Computed values

crystal; space group; functional; result
Cs2WCl2F4; C2/m; r2SCAN+U+rVV10; cell volume per atom 23.1 Å^3/atom
TiNb2Ga2; P4/mbm; r²SCAN; "electric field gradient (EFG) V_zz at titanium nuclei 1.03 ×10²¹ V/m²; Ti quadrupolar asymmetry parameter η_Q 0.00; magnitude of e²qQ/h at the Ti site 6.17 MHz; highest-frequency Ti NQR line 1.32 MHz; electric field gradient (EFG) V_zz at niobium nuclei 1.64 ×10²¹ V/m²; Nb quadrupolar asymmetry parameter η_Q 0.45"
tetragonal Mg5PtRh4; P4/mmm; r²SCAN; "shortest Mg–Rh distance 2.67 Å; shortest Mg–Pt distance 2.72 Å"
tetragonal AlInMg2; P4/mmm; r²SCAN; "shortest Mg–Al distance 2.99 Å; first-neighbor distance r(In–In) 3.11 Å"
Ga; Cmce; r²SCAN; avg. Bader vol. (Ga) 19.2 Å3
LaSc3(BO3)4; C2/c; r²SCAN; "electric field gradient (EFG) V_zz at lanthanum nuclei -6.59 ×10²¹ V/m²; La quadrupolar asymmetry parameter η_Q 0.51; magnitude of e²qQ/h at the La site 32.8 MHz; highest-frequency La NQR line 6.84 MHz"
MgNiAl5; P4/mmm; r²SCAN; "perceptual lightness L* 88; colour parameter a* -2; b* value 4; chroma in the CIE L*a*b* colour space 5"
monoclinic PdPtTe4; P2/m; r2SCAN+rVV10; "Te 5p PDOS per atom integrated over occupied states 4.1; mean energy of the filled tellurium 5p states measured from the Fermi level -3.68 eV"
Ti5Ir4Ga; P4/mmm; r²SCAN; "reflectivity (450 nm) 51 %; reflectivity (550 nm) 46 %; reflectivity (633 nm) 46 %; reflectivity (650 nm) 47 %"
tetragonal GaNiY2; P4/mmm; r²SCAN; "ħω_p 3.41 eV; root-mean-square Fermi velocity 4.34 ×10⁵ m/s; ρ_0λ product 19.3 ×10⁻¹⁶ Ω m²; minimum plasma frequency 2.38 eV; plasma frequency along the direction where it is highest 3.83 eV; ρλ along the most favorable axis 16.2 ×10⁻¹⁶ Ω m²"
tetragonal Br4ORe; I4/m; r2SCAN+rVV10; "magnitude of e²qQ/h at the O site 0.729 MHz; highest-frequency O NQR line 0.219 MHz; electric field gradient (EFG) V_zz at bromine nuclei 28.6 ×10²¹ V/m²; Br quadrupolar asymmetry parameter η_Q 0.82; magnitude of e²qQ/h at the Br site 214 MHz; highest-frequency Br NQR line 118 MHz"
cubic AuFe3N; Pm-3m; r²SCAN; "reflectivity (450 nm) 46 %; reflectivity (550 nm) 48 %; reflectivity (633 nm) 50 %; reflectivity (650 nm) 51 %"
monoclinic I6Sn2V; C2/m; r2SCAN+U+rVV10; "electric field gradient (EFG) V_zz at tin nuclei 1.36 ×10²¹ V/m²; Sn quadrupolar asymmetry parameter η_Q 0.44; electric field gradient (EFG) V_zz at vanadium nuclei -0.77 ×10²¹ V/m²; V quadrupolar asymmetry parameter η_Q 0.57; magnitude of e²qQ/h at the V site 0.972 MHz; highest-frequency V NQR line 0.201 MHz"
orthorhombic Ba3OP3Ta; Pnma; r2SCAN+rVV10; computed SOC-corrected minimum direct gap 1.40 eV
rhombohedral BaNiSi2; R-3m; r²SCAN; ΔH_f -0.53 eV/atom
orthorhombic CsF3O2W; Imma; r²SCAN; "modulus of rigidity (G) 8.3 GPa; E 22.3 GPa; Poisson ratio (ν) 0.34; ρ 5.19 g cm⁻³; modulus of hydrostatic compression 22.1 GPa; A^U 4.9"